Computed values

formula; system; theory; remark; transition-state energy relative to the adsorbed reactant [eV]
reaction Rh(CH3C(O)CHC(CH2)O)(cod)* → Rh(cod)* + CH3C(O)CHC(CH2)O* on Rh(100); cod: 1,5-cyclooctadiene; r2SCAN+rVV10//rev-vdW-DF2; "the same calculation in rev-vdW-DF2 missed its lab check; a bond is so stretched that an adsorbate may be little more than its pieces; the saddle has no imaginary mode on a rigid slab; the barrier may be too low, as DFT didn't follow the whole path"; 0.39
F–Si bond scission of SiF* to F* + Si* over Ir(100); -; RPBE//rev-vdW-DF2; -; 2.42
reaction HCOOH* → HCO* + OH* on Ru(0001) precovered with 1.3 dmpd per nm²; 1.59 nm² cell, dmpd: 2,4-dimethylpentadienyl; optB88-vdW//rev-vdW-DF2; the same calculation in rev-vdW-DF2 missed its lab check on clean surfaces' barriers; 0.26